We ran transition-state theory on ωB97M-V//r2SCAN+rVV10 on the reaction C3H9Si* + H2 → C3H10Si + H* at a full inhibitor layer of (dimethylamino)trimethylsilane (bound by SiMe3(NMe2) + H* → SiC3H9* + C2H7N; 3.0 per nm²) on hydroxylated m-ZrO2(-111) with 4.5 bridging OH/nm² (1.33 nm² periodic slab, gas held at 10 Pa) (remark: r2SCAN+rVV10 missed its lab check on layers' densities and losses; with estimated vibrations) and found that its log10 of the net rate per site in s⁻¹, ignoring competing reactions (150 °C) is -23.1, its log10 of the net rate per site in s⁻¹, ignoring competing reactions (250 °C) is -18.1, its log10 of the net rate per site in s⁻¹, ignoring competing reactions (350 °C) is -14.8 and its log10 of the net rate per site in s⁻¹, ignoring competing reactions (450 °C) is -12.4.
We ran r2SCAN+rVV10 on a wurtzite-type Al0.75Sc0.25N(0001) capacitor with Si-terminated CoSi2(111) electrodes at zero bias (8 cation planes thick, ordered alloy with zigzag chains of the rarer cation, fluorite-type CoSi2 strained to fit the film, abrupt single-domain model) (remark: not checked against measurements) and found that its mean out-of-plane polar cation-anion offset in the bulk is 0.55 Å.
When gaseous SbEt⁻ (doublet, anion of: ethylantimony) is calculated with ωB97X-D3(BJ), the Sb-C distance (center to ligand) is 2.202 Å.
When gaseous Te(vinyl) (name: vinyltellurium) is calculated with ωB97M-V without VV10//ωB97X-D3(BJ) (remark: not checked against measurements), the mean static electronic polarizability is 10.1 Å³.
We ran r2SCAN+rVV10 on a rutile cell of 16 TiO2 formula units with 2 Ti replaced with Al and 1 O atom removed (lowest arrangement found, (001) film at -1% biaxial strain, space group Fmm2, the ideal rutile cell's axes a ≤ b) (remark: not checked against measurements; the rutile cell can't hold a distortion that may lower it; functionals disagree on whether it's polar; undoped rutile TiO2 comes out much too soft; includes local shifts around the defects) and found that its mean polar displacement of Ti along a is 0.033 Å, its mean polar displacement of Ti along b is 0.033 Å and its mean polar displacement of Ti along c is 0.000 Å.
We ran transition-state theory on HSE06-D3(BJ)//r2SCAN+rVV10 on the ligand transfer F* + BCl3 → Cl* + BFCl2, which hands Cl to a top Al atom (originally bonded to 3 O and 3 F; already with 1 Cl in place of as many F) on fluorinated α-Al2O3(0001), with 15.3 F per nm² (1.37 nm² cell) (remark: r2SCAN+rVV10 missed its lab check on barriers; a surface atom is also pulled from its site; the products lie above the transition state) and found that its log10 of the rate constant of crossing the barrier in s⁻¹ (from the adsorbed state, 150 °C) is -15.8, its log10 of the rate constant of crossing the barrier in s⁻¹ (from the adsorbed state, 250 °C) is -10.3 and its log10 of the rate constant of crossing the barrier in s⁻¹ (from the adsorbed state, 350 °C) is -6.6.
We ran ωB97X-D3(BJ) on gaseous Sb(vinyl)3 (name: trivinylantimony) and found that its zero-point energy is 3.449 eV.
We ran r2SCAN+rVV10//rev-vdW-DF2 on the surface reaction CH2OH_ads → HCHO_ads + H_ads on single-crystal Rh(211) (remark: not checked against measurements; the slab's lower magnetic state isn't used) and found that its reaction energy (each species adsorbed separately) is -0.26 eV.
We ran r2SCAN+rVV10 on tetrakis(tert-butoxo)hafnium adsorbed on a full inhibitor layer of 3-hexyne (bound by hexyne → C6H9* + ½ H2; 2.7 per nm²), less one molecule per cell, on clean (111) facet of Cu (A = 1.48 nm² per cell) and found that its shortest distance from the molecule's H to the surface's Cu is 2.77 Å, its height of the precursor's Hf above the undisturbed layer's top heavy atom is 2.8 Å and its net Bader charge of the adsorbed molecule is -0.02 e.
We ran r2SCAN meta-GGA on an In atom (bonded to 6 O; 3.95 Å from the defect) at an O vacancy (charge 0; the missing O was bonded to 2 Ga and 1 Zn; nearest metals Zn at 1.5 Å, Ga at 1.6 Å, Ga at 2.3 Å, Ga at 2.5 Å and Ga at 3.4 Å) in amorphous In-Ga-Zn-O (In:Ga:Zn = 2:1:1) (remark: not checked against measurements; a learned potential made the glass; with the core hole its sign may differ) and found that its initial-state In 1s binding-energy shift (relative to its element's mean in the defect-free film) is 0.13 eV and its initial-state In 1s binding-energy shift (relative to the same atom without the defect) is -0.04 eV.
We ran PBEsol on r2SCAN geometries on slip by 1/6[11-2] on (111) in AlAs [F-43m] (in the glide set) (remark: not checked against measurements) and found that its unstable stacking fault energy (relaxed only along the normal) is 1297 mJ/m² and its fault energy after the whole slip (relaxed only along the normal) is 18.0 mJ/m².
We ran LAK on r2SCAN geometries on an O atom (bonded to 3 In and 1 Zn; 3.27 Å from the defect) at an O vacancy holding two H (charge +2; as one H on metal and a hydroxyl; the missing O was bonded to 1 In, 1 Ga and 1 Zn; nearest metals Zn at 1.9 Å, In at 2.1 Å, Ga at 2.7 Å, Zn at 3.4 Å and Zn at 3.4 Å) in low-density amorphous InGaZnO4 (5.53 g/cm³) (remark: such values missed their lab check; a learned potential made the glass) and found that its quadrupole coupling C_Q of ¹⁷O is 1.36 MHz.
When wurtzite-structure GaN with 25% of its cation sites occupied by Dy (fully relaxed, one Ga36Dy12N48 SQS, uniform switching through the layered hexagonal (P6_3/mmc) structure) is calculated with DFT (PBEsol) (remark: the same calculation in r2SCAN+rVV10 missed its lab check; real films switch at far lower fields), the intrinsic coercive field from the path's steepest slope (forward) is 26.5 MV/cm and the intrinsic coercive field from the path's steepest slope (backward) is 25.0 MV/cm.
When the gas-phase ion-pair formation e⁻ + NbMe → Nb⁺ + CH3⁻ + e⁻ is calculated with ωB97M-V//ωB97X-D3(BJ) (remark: not checked against measurements; an atom's spin-orbit lowering may be too small), the thermochemical threshold energy at 0 K is 9.06 eV.
When a Cl atom (in Cl3Hf; bonded to Hf; one of 3 alike) of reacted HfCl4 (split into Cl3Hf (on O) and Cl (on Si)) on CH3-terminated amorphous SiO2 (4.1 Si-CH3 nm⁻²) (θ = 0.69 nm⁻²) is calculated with HSE06 ΔSCF on r2SCAN+rVV10 geometries (remark: its lab check passed, but had no case like this; one small patch, and a learned potential made the glass; other products may be lower), the core-level Cl 2p3/2 binding energy (from the vacuum level of the adsorbate-free surface, calibrated to one measured line) is 204.74 eV.
We ran B2GP-PLYP-D3(BJ)//ωB97X-D3(BJ) on the gas-phase dissociative ionization e⁻ + SeI → Se + I⁺ + 2 e⁻ (remark: not checked against measurements) and found that its thermochemical threshold energy at 0 K is 12.20 eV.
We ran ωB97M-V//ωB97X-D3(BJ) on the gas-phase ion-pair formation e⁻ + RuCp2 → RuCp⁺ + Cp⁻ + e⁻ (remark: not checked against measurements) and found that its thermochemical threshold energy at 0 K is 9.81 eV.
When the gas-phase reaction Hf(MeCp)2Me(OMe) → Hf(MeCp)2(OMe) + Me is calculated with a collision-limit estimate on PBE0-D3(BJ) (remark: not checked against measurements), the log10 of an upper bound on the high-pressure rate constant in s⁻¹ (200 °C) is -10.3, the log10 of an upper bound on the high-pressure rate constant in s⁻¹ (300 °C) is -5.3 and the log10 of an upper bound on the high-pressure rate constant in s⁻¹ (400 °C) is -1.8.
When the reaction O-H* + Hf(NMe2)4 → O-Hf(NMe2)3* + HNMe2 (first ligand exchange) on amorphous HfO2 with a surface OH concentration of 6.7 per nm² (A = 1.19 nm² per surface cell) is calculated with transition-state theory on ωB97M-V//r2SCAN+rVV10 (remark: r2SCAN+rVV10 missed its lab check on barriers; a barrierless path may exist; a lower path may exist; one patch of a glass that a learned potential made), the log10 of the rate constant of crossing the barrier in s⁻¹ (from the adsorbed state, 100 °C) is 7.5, the log10 of the rate constant of crossing the barrier in s⁻¹ (from the adsorbed state, 200 °C) is 8.5, the log10 of the rate constant of crossing the barrier in s⁻¹ (from the adsorbed state, 300 °C) is 9.2 and the log10 of the rate constant of crossing the barrier in s⁻¹ (from the adsorbed state, 400 °C) is 9.6.
When an O atom (bonded to 2 In and 2 Zn; 3.37 Å from the defect) at an O vacancy holding one H (charge +1; as H on metal; the missing O was bonded to 1 In and 3 Zn; nearest metals Zn at 1.9 Å, Zn at 2.0 Å, Zn at 2.1 Å, Zn at 2.7 Å and In at 3.0 Å) in amorphous oxide of In and Zn in the atomic ratio 1:1 is calculated with LAK on r2SCAN geometries (remark: such values missed their lab check; a learned potential made the glass; includes a lasting rearrangement of the glass; the sign means little, as η is near 1), the quadrupole coupling C_Q of ¹⁷O is -0.93 MHz.
When NH2 overlayer on TiN(100) with both N and Ti exposed (in-plane cell area 1.07 nm²) is calculated with rev-vdW-DF2, the work function (12.1 per nm²) is 2.99 eV and the mean Bader charge per adsorbate (12.1 per nm²) is -0.49 e.
When Ni(111) with adsorbed NO and no other surface species or termination layer (molecular adsorbate, areal density 1.20 nm⁻²) is calculated with rev-vdW-DF2, the shortest bond from adsorbate N to surface Ni is 1.86 Å.
When the reaction C4H11N* → C4H8 + H2N* + H* at a full inhibitor layer of butylamine (bound by BuNH2 → C4H11N*; 1.7 per nm²) on amorphous Si3N4 film surface with NH2 and NH site densities of 4.3 and 4.3 nm⁻², respectively (A = 1.16 nm² per cell) is calculated with rev-vdW-DF2//r2SCAN+rVV10 (remark: r2SCAN+rVV10 missed its lab check on layers' densities and losses; its edge-sharing tetrahedra may be unusually reactive; one patch of a glass that a learned potential made; other bonds change too; the initial surface has a lower form; the slab has a lower form), the activation barrier is 1.22 eV, the reaction energy (to the adsorbed products) is -0.50 eV and the reaction energy (to the separated products) is -0.06 eV.
When N:Hf0.5Zr0.5O2 (antipolar Pbca, N on 3.12% of anion sites, compensating V_O on 1.56% of O sites) (zero stress, one Hf16Zr16O61N2 special quasirandom structure (SQS)) is calculated with HSE06 on r2SCAN+rVV10 geometries (remark: not checked against measurements), the energy relative to the polar Pca21 phase is -7.3 meV per formula unit.
When magnesium at the coincidence-lattice interface of copper (111) with the nitrogen-terminated (0001) face of WC-type TaN (solute at the most compressed of the Cu sites, 0.66 nm² of interface per solute, matching 4:3 surface unit cells, rotated 30°, TaN at -0.6% and -0.6% strain) is calculated with r2SCAN meta-GGA (remark: not checked against measurements; an idealized interface, with no sites tried inside the TaN), the segregation energy from a substitutional site in bulk Cu (negative if bound) is -0.15 eV.
We ran r2SCAN + T-matrix and Boltzmann transport on Li_Al in w-aluminum nitride (charge state -2, free-carrier scattering neglected, defect concentration 1 × 10²⁰ cm⁻³, directionally averaged) (remark: this method missed its lab check on dopants that give free carriers; the defect's scattering is probably a little low) and found that its lattice thermal conductivity at 300 K (free paths limited by boundaries to 20 nm) is 30.8 W/(m K), its lattice thermal conductivity at 300 K (free paths limited by boundaries to 100 nm) is 71.7 W/(m K) and its lattice thermal conductivity at 300 K (free paths limited by boundaries to 1000 nm) is 139 W/(m K).
We ran B3LYP-D4/C-PCM on the first transition state in the aqueous cleavage of the Si-N bond of Si(OH)3-NH2 (a cluster model of silicon nitride) by water (no further explicit waters, etchant at 1 mol/L, associative path; at this point: Si-O forms and H transfer) and found that its Si-N distance (bond to the leaving group) is 1.851 Å, its magnitude of the imaginary frequency is 781 cm-1, its Si-O distance (forming bond) is 2.479 Å and its angle between the forming bond and the bond to the leaving group is 169 degrees.
When adsorbed CH3CCH on the Mo–Si-terminated t-MoSi2(110) surface (t = tetragonal) is calculated with optB88-vdW//rev-vdW-DF2 (remark: the same calculation in rev-vdW-DF2 missed its lab check on binding energies), the harmonic free energy of adsorption at 10 Pa (200 °C) is -1.51 eV, the harmonic free energy of adsorption at 10 Pa (300 °C) is -1.24 eV and the harmonic free energy of adsorption at 10 Pa (400 °C) is -0.96 eV.
When an O atom (bonded to 3 Ga; 2.81 Å from the defect) at an O vacancy (charge 0; the missing O was bonded to 2 Ga; nearest metals Ga at 1.3 Å, Ga at 1.6 Å, Ga at 3.0 Å, Ga at 3.5 Å and Ga at 3.7 Å) in amorphous Ga2O3 is calculated with r2SCAN meta-GGA (remark: not checked against measurements; a learned potential made the glass; includes a lasting rearrangement of the glass; with the core hole its sign may differ), the initial-state O 1s binding-energy shift (relative to its element's mean in the defect-free film) is -0.47 eV and the initial-state O 1s binding-energy shift (relative to the same atom without the defect) is -0.26 eV.
When CH3C(CH3)O* decomposition to CH3CCH3* + O* on the Si termination of C49-TiSi2(021) in the a < c < b cell setting is calculated with harmonic transition-state theory on rev-vdW-DF2 (remark: this method missed its lab check on barriers), the log10 of the backward rate constant in s⁻¹ (300 °C, per site at unit coverages) is 3.9 and the log10 of the reaction probability per collision from the gas (300 °C) is 0.0.
When the gas-phase oxidative-addition pathway from Ir(CH2CHCH2)(CO)2 + HCl to IrH(CH2CHCH2)Cl(CO)2 is calculated with PBE0-D3(BJ)//ωB97X-D3(BJ) (remark: the same calculation in ωB97M-V missed its lab check on activation energies), the activation enthalpy at 298 K (from separated reactants, singlet path) is 28.3 kJ/mol.
When the transition state of the gas-phase oxidative addition MoCp2 + SiH2Cl2 → Mo(SiH2Cl)Cp2Cl (via the spin-triplet route) is calculated with ωB97X-D3(BJ), the magnitude of the imaginary frequency is 138 cm-1, the C-Si distance (additional bond between the two reactants) is 2.83 Å, the C-Si Mayer bond order (additional bond between the two reactants) is 0.14, the total Hirshfeld charge on the first reactant's atoms is 0.51 e and the net spin population on the first reactant's atoms is 1.83.